First-principles data

TM gives P substituting for O (6-fold site) in BaLa2PdO5 (P4/mbm) (1 in 20) a net spin moment of the cell of 0.999 μB and a largest spin moment on one atom of 0.250 μB.